Simulation summary

Rb2KNaPb4Sb4 [Cm] | PBEsol | mixing energy relative to RbKPb2Sb2 and RbNaPb2Sb2 in the P3m1 structure 3.378 meV/atom